* ScCu<sub>3</sub>Al<sub>2</sub> (P6<sub>3</sub>/mmc): DFT-r2SCAN width of the energy range where the principal components of Re ε differ in sign 0.10 eV, mean ε2 over 800–2500 nm (interband only, no Drude term) 37
* CoMn2Te4 (Fd-3m): DFT-r2SCAN first-neighbor distance r(Co–Te) 2.53 Å, first-neighbor distance r(Mn–Te) 2.78 Å
* ZrPdZn (Cmcm): DFT-r2SCAN absorption cross section per particle volume (C<sub>abs</sub>/V) for a small sphere immersed in water, 400 to 700 nm 16 μm²/μm³, absorption cross section per particle volume (C<sub>abs</sub>/V) for a small sphere immersed in water, 700 to 1350 nm 6.0 μm²/μm³
* Ti<sub>3</sub>Te<sub>3</sub>S (P2<sub>1</sub>/m): DFT-r2SCAN Ti 3d electron count per atom (filled states) 2.9, occupied Ti 3d band center relative to the Fermi level -2.26 eV, Te 5s electron count per atom (filled states) 1.8, occupied Te 5s band center relative to the Fermi level -11.43 eV, Te 5p electron count per atom (filled states) 4.4, occupied Te 5p band center relative to the Fermi level -3.02 eV
* Ta2O3(TeO3)2 (P21/c): DFT-r2SCAN Pugh ratio (K/G) 1.47, compressional wave velocity 3.95 km/s, S-wave velocity V<sub>S</sub> 2.36 km/s, average sound velocity 2.61 km/s, characteristic Debye temperature Θ 316 K, minimum lattice thermal conductivity κ<sub>min</sub> 0.79 W/(m·K)
* Ba<sub>2</sub>MgZn<sub>3</sub>Ge<sub>4</sub> (P-4m2): DFT-r2SCAN unscreened plasma energy of the conduction electrons 4.54 eV, minimum principal-axis bare plasma energy ħω_p,min 1.44 eV, lowest-energy plasmon 12.22 eV, percentage of solar radiation absorbed by an opaque slab 47 %, visible light transmittance of a 10 nm film 24 %, width of the energy range where the principal components of Re ε differ in sign 0.33 eV
* Ba<sub>2</sub>EuMoO<sub>6</sub> (Fm-3m): DFT-r2SCAN first-neighbor distance r(Mo–O) 1.94 Å, first-neighbor distance r(Eu–O) 2.32 Å, first-neighbor distance r(Ba–O) 3.02 Å
* RbKAgBi (Amm2): r2SCAN+rVV10 shifted to the HSE06 gap RI at 589 nm (along a) 4.34, index of refraction along b at a wavelength of 589 nm 3.45, refractive index n in the crystallographic c direction at λ = 589 nm 4.95
* Ti6FeIn2 (Amm2): DFT-r2SCAN first-neighbor distance r(Ti–Fe) 2.42 Å, shortest Ti–Ti distance 2.84 Å, first-neighbor distance r(Ti–In) 2.89 Å
* Na<sub>3</sub>CeSn<sub>2</sub>Se<sub>6</sub> (C2/m): r2SCAN+rVV10 density of states at the Fermi level 0.45 per eV per atom
* Mg<sub>3</sub>Si<sub>4</sub>O<sub>10</sub>(O<sub>2</sub>) (Cc): r2SCAN+rVV10 elastic constant C<sub>46</sub> -3.8 GPa
* SbXe<sub>2</sub>F<sub>9</sub> (Cc): r2SCAN+rVV10 hole effective mass at 10 degrees from the direction perpendicular to the bc plane 15 m_0, hole effective mass at 10 degrees from the crystallographic c direction 40 m_0
* Ti<sub>2</sub>Fe<sub>2</sub>Ir<sub>2</sub>ZnAl (P-4m2): DFT-r2SCAN formation energy -0.58 eV/atom
* CaRh<sub>2</sub>SiP (I4mm): DFT-r2SCAN interband part of Im ε(ω) at a photon energy of 0.5 eV 43, interband part of Im ε(ω) at a photon energy of 0.75 eV 39, interband part of Im ε(ω) at a photon energy of 1 eV 28, interband part of Im ε(ω) at a photon energy of 1.25 eV 16, interband part of Im ε(ω) at a photon energy of 1.5 eV 17, interband part of Im ε(ω) at a photon energy of 2 eV 17
* C6H12N2O3 (P-1): DFT-r2SCAN electronic band gap at the r2SCAN level without SOC 5.03 eV
* Ti<sub>6</sub>TaZn<sub>5</sub> (Immm): DFT-r2SCAN formation energy -0.17 eV/atom
* YRh4Zn3 (P4/mmm): DFT-r2SCAN density of states at the Fermi level 0.45 per eV per atom
* Bi<sub>11</sub>Sb (Cm): r2SCAN+rVV10 elastic constant C<sub>44</sub> 16.9 GPa, elastic constant C<sub>55</sub> 16.9 GPa, elastic constant C<sub>66</sub> 25.7 GPa, elastic constant C<sub>15</sub> -10.1 GPa, elastic constant C<sub>25</sub> 10.5 GPa, elastic constant C<sub>35</sub> 0.0 GPa
* ScNiRhIr (Pmmm): DFT-r2SCAN K<sub>0</sub> 209 GPa
* CsRbH<sub>2</sub>Cl<sub>4</sub> (I422): r2SCAN + SOC energy separation of the spin-split valence bands 0.00 meV, conduction band spin-splitting energy 0.00 meV
* NaSrHfSbO<sub>6</sub> (F-43m): DFT-r2SCAN electron effective mass m* 0.39 m_0
* Na<sub>3</sub>Ca<sub>2</sub>AuO<sub>6</sub> (C2/m): DFT-r2SCAN electron effective mass at 6° from [101] 0.93 m_0, electron effective mass along [010] 2.2 m_0, electron effective mass at 7° from [10−1] 11 m_0
* BaRu<sub>4</sub>Ge<sub>4</sub> (I4/m): DFT-r2SCAN average net Bader charge per Ba atom 1.32 e, average net Bader charge per Ru atom -0.40 e, average net Bader charge per Ge atom 0.07 e
* C<sub>10</sub>H<sub>6</sub>BrN<sub>3</sub>S (P-1): DFT-HSE06 calculated smallest direct gap 3.29 eV, calculated band gap including spin-orbit coupling 3.22 eV